First-principles data

crystal  symmetry  system  functional  surface energy of the lowest termination of (311) [J/m²]
Ni2GeO4  Fd-3m  face: (3 1 1)  r2SCAN meta-GGA  1.74